Calculated properties

- Ba2 O4 Ti1 (space group P2_1/c): SCAN lattice constant a 6.130 Å, lattice constant b 7.667 Å, lattice constant c 11.867 Å, cell angle β 117.55 degrees
- Cu1 In3 K2 Se6 (space group C2/c), after r2SCAN+rVV10 structural relaxation: HISS calculated band gap 2.2 eV